{"formula": "GaN", "case": "K_Ga, charge +1, spin 3/2, about Cs symmetry, nucleus: N with 3 Ga at 1.94 to 1.96 Å and 1 K at 2.36 Å, with the most spin, mean of 3 alike", "xc": "DFT-HSE06", "remark": "a state with opposed spins is lower; the ground state is unsure", "smallest-magnitude principal value of the ¹⁴N hyperfine tensor [MHz]": -2.91, "¹⁴N A-tensor eigenvalue of intermediate magnitude [MHz]": -2.95, "¹⁴N HFC tensor principal value of greatest magnitude [MHz]": 36.1, "core-polarization contribution to the ¹⁴N isotropic hyperfine coupling constant [MHz]": -13.2}